DFT results

r2SCAN gives the (211) surface of Mn3Os4Si (Im-3m) a surface energy γ of 3.0 J/m^2.